According to r2SCAN+rVV10, the reaction InCH3(g) → InCH3* (adsorption of a growth species) on H-covered InN(0001̄) surface (three out of four top-layer atoms carry H, 1.30 nm² simulation cell) (remark: not checked against measurements) has an energy change on adsorption ΔE of -1.49 eV.

At the BEEF-vdW on rescaled rev-vdW-DF2 geometries level, atomic O on the ferromagnetic Ni(100) surface (O coverage 1.8 atoms/nm², lowest-energy site) (remark: the same calculation in rev-vdW-DF2 missed its lab check on pure metals) shows a ΔE_ads for H₂O(g) + * → O* + H₂(g) (negative if exothermic) of -0.17 eV.

According to HSE06-D3(BJ) on r2SCAN+rVV10 geometries, one Ar atom on free-standing monolayer h-BN with a triangular 16-atom hole (ten B and six N) whose 12 rim atoms are replaced by O (inequivalent top and bottom sides of the relaxed defect, top assigned to one of them by convention) (remark: r2SCAN+rVV10 missed its lab check on the few such cases measured) has an adsorption energy in the physisorption well on the upper side, negative if bound of -0.064 eV.

At the BEEF-vdW on rescaled rev-vdW-DF2 geometries level, O adsorbed on Ni/Si-terminated NiSi(010) (in the b < a < c setting, O surface density 1.7 atoms/nm², global-minimum site) (remark: the same calculation in rev-vdW-DF2 missed its lab check on pure metals) shows a ΔE_ads for H₂O(g) + * → O* + H₂(g) (negative if exothermic) of -1.10 eV.

According to HSE06-D3(BJ) on r2SCAN+rVV10 geometries, one He atom on free-standing monolayer 1H-MoS2 with a vacancy of one Mo and three of its S neighbours (cut from the upper face) (remark: r2SCAN+rVV10 missed its lab check on the few such cases measured; the defect has reconstructed, with an atom moved to another site) has an adsorption energy in the physisorption well on the upper side, negative if bound of -0.042 eV.

According to r2SCAN+rVV10, one Ne atom on free-standing monolayer h-BN with a 13-atom hole (the three rings about one B) whose 9 rim atoms each carry one H (remark: r2SCAN+rVV10 missed its lab check on the few such cases measured) has an energy of the physisorbed state relative to the separated adsorbate and surface of -0.072 eV.

According to RPBE on rescaled rev-vdW-DF2 geometries, atomic B on the Si/Ti-terminated TiSi(210) surface (axes b < c < a, 1.0 B atoms/nm², most stable site) (remark: the same calculation in rev-vdW-DF2 missed its lab check on pure metals) has an E_ads(B) vs. BH₃(g) − 3/2 H₂(g) (exothermic if < 0) of 0.72 eV.

At the RPBE on rescaled rev-vdW-DF2 geometries level, N/Ti(0001) (N coverage 1.9 atoms/nm², lowest-energy site) (remark: the same calculation in rev-vdW-DF2 missed its lab check on pure metals; magnetic, but relaxed without spin) shows an E_ads(N) vs. NH₃(g) − 3/2 H₂(g) (exothermic if < 0) of -1.65 eV.